Simulation summary

Crystal & Case & Functional & Remark & Result \\
\hline
low-density a-InGaZnO$_4$ (ρ = 4.75 g/cm³) & In atom (bonded to 5 O at 2.02 to 2.22 Å), no defects, quench #7 & LAK on r²SCAN geometries & such values missed their lab check, which had only other elements; a learned potential made the glass & quadrupole coupling C_Q of ¹¹⁵In -209 MHz \\
ethylbenzene-covered Ru(10$\bar{1}$1) & 0.93 nm² cell, PhEt: ethylbenzene & r²SCAN+rVV10//rev-vdW-DF2 & not checked against measurements & mean adsorption energy per adsorbate (negative if bound) (1.1 per nm²) -3.25 eV; mean adsorption energy per adsorbate (negative if bound) (2.2 per nm²) -2.74 eV; mean adsorption energy per adsorbate (negative if bound) (3.2 per nm²) -1.94 eV \\
α-cristobalite SiO2(101) with 4.9 Si-CH3 per nm² & F atom (in C4F6; bonded to C; F-C 1.31 Å; one of 3 alike) of reacted hexafluorobutadiene (turned into C5H3F6 (with CH3 from the slab, on Si)), coverage 0.61 per nm² & HSE06 ΔSCF on r²SCAN+rVV10 geometries & its lab check passed, but had no case like this; other products may be lower & core-level F 1s binding energy (from the vacuum level of the adsorbate-free surface, calibrated to one measured line) 693.37 eV \\